alpha-aluminum oxide (R3̄c), Hf replacing Al next to an O-site vacancy, charge -1, spin 1, about C1 symmetry, nucleus: O with 4 Al at 1.86 to 1.96 Å, 3.44 Å from the atom with the most spin
functional: r2SCAN on HSE06 geometries
remark: the ground state is unsure
e²qQ/h for ¹⁷O: 1.98 MHz
spin-up minus spin-down electron count in the atom's Voronoi cell: 0.037 electrons